Within r2SCAN+D4, Cu3AgAl4O8 (R-3m) is found to have a low-frequency dielectric constant of 9.4. ZnIn2SeS3 (Cm) was studied in DFT (PBEsol) (remark: doubtful), where its low-frequency dielectric constant equals 10.7. AlGa4N3As2 (P1) was studied in DFT (PBEsol) (remark: doubtful), where its low-frequency dielectric constant equals 14.8. CsLiSnCl6 (P312) was studied in DFT (PBEsol), where its low-frequency dielectric constant equals 6.3.